Simulation summary

We ran HISS + transition-state theory with a kT/h prefactor on a regular Si-O bond near the interface of HfO2/SiO2 on Si0.75Ge0.25(001) strained to Si (0.5 Å into the amorphous SiO2 from interface 1, the upper (001) face of Si0.75Ge0.25 against SiO2, total charge 0, reaction: Si-O + H2O → Si-OH + H-O) (remark: one path at one site in one model; may include a change elsewhere in the stack; not checked against measurements) and found that its log10 of the zero-point-energy-corrected forward reaction frequency in Hz (s⁻¹) at 125 °C is -21.3 and its log10 of the zero-point-energy-corrected forward reaction frequency in Hz (s⁻¹) at 400 °C is -7.1.
We ran a mean-field microkinetic model on optB88-vdW//rev-vdW-DF2 (worse than guessing on published processes) on an AB-type thermal ALD process (A = Rh(CH2CHCH2)(CO)2, B = Si3H8) for RhSi on Si-terminated RhSi(011) in the MnP structure (lattice constants b < a < c) (doses: 10 Pa for 2 s then 100 Pa for 10 s, with 5 s purges) (remark: this model missed its lab check; growth from the precursor alone may be false; the model has no sink for the precursor's carbon, so any that stays limits growth; no growth of RhSi, with solid SiC favoured; that may be false, as this functional puts deposition too far uphill) and found that its net growth per cycle (GPC) of Rh at 100 °C is 0.00 atoms/nm² and its net growth per cycle (GPC) of Si at 100 °C is 0.00 atoms/nm².
When a C atom (bonded to O and S, and to 3 Ru of the surface) of intact adsorbed COS on Ru(0001) slab with an ordered (2×2) overlayer of O adatoms in threefold hcp positions (¼ monolayer) (coverage 0.99 per nm²) is calculated with RPBE ΔSCF on r2SCAN+rVV10 geometries (remark: not checked against measurements; partly dissociated, with a bond stretched by over 18%; at best metastable, as a reacted form is lower), the XPS chemical shift of C 1s vs. C bonded to O and S in the free COS molecule, corrected by adding the adsorbate-free surface's work function is -4.50 eV.
We ran r2SCAN + one-dimensional multiphonon theory with HSE06 coupling on a vacancy of Si next to a vacancy of Si in diamond cubic Si (space group Fd-3m) (net spin 0 μB at charge 0 and 1 μB at charge -1) (remark: may be a broken-symmetry spin state; the spin is unsure; from an extrapolated curve; such values missed their lab check badly, and real capture can be far faster) and found that its direct multiphonon electron capture cross-section at 300 K, charge state 0 is 1.7e-15 cm².
When a Ga atom (bonded to 5 O; to 4 O without the defect; 3.63 Å from the defect) at an O vacancy (charge +2; the missing O was bonded to 3 Ga; nearest metals Ga at 2.4 Å, Ga at 2.5 Å, Ga at 2.6 Å, Ga at 3.5 Å and Ga at 3.5 Å) in Ga2O3 with an amorphous structure is calculated with r²SCAN (remark: not checked against measurements; a learned potential made the glass; includes a lasting rearrangement of the glass; without the cell's charged background, about 0.2 eV higher per unit of positive charge; with the core hole its sign may differ), the initial-state Ga 1s core-level binding energy shift relative to the Ga average in the defect-free film is 0.19 eV and the initial-state contribution to the Ga 1s binding energy shift, referenced to the same atom with no defect present is 0.00 eV.
When interstitial Zr diffusion in w-aluminium nitride (path: the lowest for long-range travel within one plane, charge +2) is calculated with HSE06 (remark: not checked against measurements), the migration barrier is 2.11 eV, the ΔVm (> 0 if the migration barrier rises under compression) is -2.7 Å³, the ∂Em/∂ε_biax in the (001) plane, tensile strain positive is 44 meV/%, the lower limit over orientations of the slope of hopping barrier versus tensile strain, uniaxial loading along [100] is -11 meV/% and the maximum strain derivative of the migration barrier over orientations, uniaxial stress along [100] (tensile strain positive) is 50 meV/%.
We ran r2SCAN ΔSCF on r2SCAN+rVV10 geometries on a Cl atom (in ClH2Si; bonded to Si, and to Si of the surface) of reacted SiH2Cl2 (split into ClH2Si (on N and Si) and Cl (on Si)) on pristine (0001) facet of β-phase Si3N4 (coverage 0.67 per nm²) (remark: its lab check passed, but had no case like this; the surface is metastable, as it has a lower form; other products may be lower) and found that its Cl 2p3/2 core ionization energy (relative to the vacuum level of the surface with no adsorbate, calibrated using one experimental peak) is 206.56 eV.
When an O atom (neighbours Ga at 1.88 Å (which has 4 O), In at 2.14 Å (5 O), In at 2.19 Å (5 O)) in amorphous InGaZnO4 of low density (4.75 g/cm³) (defect-free, quenched sample 4, 1 eV broadening, energy scale calibrated to ZnO's measured peak) is calculated with r2SCAN with a full core hole (remark: such values missed their lab check; a learned potential made the glass), the position of the 5th of 5 absorption peaks at the O K edge is 545.4 eV.
When an unsupported (111) film with a thickness of 0.62 nm, made of copper (space group Fm-3m) (3 atomic layers, with 9 Cl atoms/nm² adsorbed in an ordered layer on the top face) is calculated with r²SCAN, the geometry-optimised interlayer separation (layers 1 and 2 from the top) is 2.032 Å and the geometry-optimised interlayer separation (layers 2 and 3 from the top) is 2.051 Å.
We ran RPBE at r2SCAN's lattice on the complex formed by Zr-site Ti and Zr-site Si in monoclinic zirconium(IV) oxide (charge 0, C1 symmetry, local vibrational mode: the highest of 3, mainly a stretch of O-Si) (remark: its lab check passed, but had no case like this; the structure may be metastable in r2SCAN) and found that its mode frequency (harmonic) is 876 cm-1.
We ran HSE06 (partly with r2SCAN force constants) + T-matrix and Boltzmann transport on Si at an interstitial site in cubic indium monophosphide (space group F-43m) (charge +2, no free-carrier scattering, 1e20 defects/cm³) (remark: the same calculation in r2SCAN missed its lab check on dopants that give free carriers; the defect's scattering is probably a little low) and found that its LTC at 300 K with a 20 nm boundary MFP is 3.43 W m⁻¹ K⁻¹, its LTC at 300 K with a 100 nm boundary MFP is 7.10 W m⁻¹ K⁻¹ and its LTC at 300 K with a 1000 nm boundary MFP is 15.4 W m⁻¹ K⁻¹.
When Cu_i at the As-terminated core of the 90° Shockley partial in gallium monoarsenide (space group F-43m) (Burgers vector 1/6⟨112⟩, line along ⟨110⟩, glide plane (111), core structure: glide set, with the double-period reconstruction, one defect per 16.0 Å of line) is calculated with HSE06 on r2SCAN geometries (remark: the same calculation in r2SCAN missed its lab check in Si; includes the potential of a charged line, which depends on the cell), the Eb to the dislocation (Eb > 0 attractive), EF − E_VBM = 0.25 eV is 0.08 eV and the Eb to the dislocation (Eb > 0 attractive), EF − E_VBM = 1.11 eV is 2.38 eV.
We ran r2SCAN+rVV10 on Ge-doped tetragonal ZrO2 (P42/nmc) with 6.25% of the cation sites substituted (clamped to the polar phase's (001) plane at -1% biaxial strain, in its own lowest orientation, one quasi-random Zr30Ge2O64 cell) (remark: this method missed its lab check) and found that its one third of the trace of the static dielectric tensor at fixed strain is 38.2, its out-of-plane static permittivity at fixed strain, fourfold axis in plane is 49.4, its lowest principal low-frequency permittivity at constant strain, electronic plus ionic is 18.7, its middle principal static relative permittivity at fixed strain is 46.2 and its largest principal static dielectric constant at fixed strain is 49.6.
We ran r²SCAN on an O atom (bonded to 3 Ga; 2.95 Å from the defect) at interstitial H (charge +1; as a hydroxyl; nearest metals Ga at 2.5 Å, Ga at 2.5 Å, Ga at 2.7 Å, Ga at 2.7 Å and Ga at 2.8 Å) in amorphous multicomponent oxide with In, Ga and Zn cations in a mole ratio of 1:4:1 (remark: not checked against measurements; a learned potential made the glass; without the cell's charged background, about 0.2 eV higher per unit of positive charge; with the core hole its sign may differ) and found that its initial-state O 1s core-level binding energy shift relative to the O average in the defect-free film is -0.18 eV and its initial-state contribution to the O 1s binding energy shift, referenced to the same atom with no defect present is 0.36 eV.
We ran ωB97M-V//ωB97X-D3(BJ) on gaseous Ir(SiH3)(CO)2 (name: dicarbonyl(silyl)iridium) and found that its Ir 5d character of the vertically ionized orbital is 77 %, its Ir 6s character of the vertically ionized orbital is 14 % and its rms radius of the hole orbital for vertical ionization is 1.3 Å.
When Hf-site Si in ferroelectric orthorhombic hafnium(IV) oxide (charge -1, spin 1/2, about C1 symmetry, nucleus: O with 3 Hf at 2.07 to 2.19 Å, 2.55 Å from the atom with the most spin) is calculated with HSE06 (remark: the electron may be partly the host's own), the isotropic ¹⁷O hyperfine constant A_iso is -25.7 MHz, the A_dip(¹⁷O) (A∥ = A_iso + 2A_dip) is -3.67 MHz, the ¹⁷O quadrupolar coupling constant CQ is 1.49 MHz, the quadrupolar asymmetry parameter ηQ is 0.87, the Voronoi spin population of the atom is 0.035 electrons and the s-orbital spin population in the atom's PAW sphere is 0.003 electrons.
When ring cleavage of surface-bound cyclo[C(C)CCHCHCH] to give the open-chain species CCHCHCHCC* on Ir(211) is calculated with rev-vdW-DF2, the TS bond distance of the cleaving C–C bond is 2.03 Å, the absolute value of the transition-state imaginary frequency, frozen slab is 439 cm-1, the transition-state net Bader charge of the adsorbate is -0.79 e and the ZPE correction to the forward barrier is -0.12 eV.
When an isolated pair of neutral Cs and La atoms (lowest electronic state found) is calculated with scalar-relativistic r2SCAN, the energy separation of the two lowest-lying electronic configurations found at an internuclear distance of 1 Å is 0.28 eV, the energy separation of the two lowest-lying electronic configurations found at an internuclear distance of 1.1 Å is 0.12 eV, the energy separation of the two lowest-lying electronic configurations found at an internuclear distance of 1.2 Å is 0.18 eV, the energy separation of the two lowest-lying electronic configurations found at an internuclear distance of 1.3 Å is 0.03 eV, the energy separation of the two lowest-lying electronic configurations found at an internuclear distance of 1.4 Å is 0.03 eV and the energy separation of the two lowest-lying electronic configurations found at an internuclear distance of 1.5 Å is 0.46 eV.
When *CH3OH → *CH2OH + *H on the N/Ti-terminated TiN(100) facet is calculated with rev-vdW-DF2 (remark: not checked against measurements), the ΔE_rxn (species adsorbed separately) is 1.01 eV.
We ran LAK on r2SCAN geometries on an In atom (neighbours O at 2.05, 2.12, 2.13, 2.14 and 2.20 Å; nearest metal In at 3.12 Å; 2.82 Å from the defect) at an O vacancy (charge +1; the missing O was bonded to 3 In; nearest metals In at 2.1 Å, In at 2.3 Å, In at 2.4 Å, In at 2.8 Å and Ga at 3.7 Å) in amorphous InGaO_x (In/Ga = 3/1) (remark: a learned potential made the glass; it may ionize in a larger cell; this form is never the stable one in HSE06) and found that its s-orbital spin population in the atom's PAW sphere is 0.004 electrons, its p-orbital spin population in the atom's PAW sphere is -0.001 electrons and its d spin density integrated over the atom's PAW sphere is 0.000 electrons.
We ran ωB97M-V//ωB97X-D3(BJ) on gaseous CrO2(NH2)2 (name: diamidodioxochromium) (remark: not checked against measurements; the double hybrid and the other functionals disagree; a structure keeps a stray imaginary mode; spin-contaminated) and found that its vertical ionization potential is 9.39 eV and its adiabatic IE is 9.21 eV.
We ran BEEF-vdW on rescaled rev-vdW-DF2 geometries on substitutional Hf at a site 4.6 Å below the Ta(110) surface (remark: the same calculation in rev-vdW-DF2 missed its lab check on pure metals) and found that its reaction energy ΔE for host + Hf(s) → Hf-substituted host + Ta(s) is 0.40 eV.
We ran transition-state theory on ωB97M-V//r2SCAN+rVV10 on the reaction [C2H3O2]* + HfCp(NMe2)3 → NMe2* + [C2H3O2]Hf(C5H5)(NMe2)2 (HfCp(NMe2)3 = (cyclopentadienyl)tris(dimethylamido)hafnium) at a full inhibitor layer of acetic acid (bound by AcOH + OH* → C2H3O2* + H2O; 3.4 per nm²), less one molecule per cell, on amorphous SiO2 with 4.1 OH per nm² (1.45 nm² cell, gas at 10 Pa) (remark: not checked against measurements; an unconfirmed saddle; one patch of a glass that a learned potential made; the separated products may be too high; the slab has a lower form; with estimated vibrations) and found that its common logarithm of the net per-site reaction rate in s⁻¹ at 150 °C, competition from other reactions ignored is -7.7, its common logarithm of the net per-site reaction rate in s⁻¹ at 250 °C, competition from other reactions ignored is -7.2 and its common logarithm of the net per-site reaction rate in s⁻¹ at 350 °C, competition from other reactions ignored is -6.9.
When an adatom of Bi on free-standing pentagonal monolayer PdSe2 is calculated with rev-vdW-DF2 (remark: not checked against measurements), the E_form of the neutral state, Bi-rich limit (μ_Bi = bulk Bi) is 0.86 eV.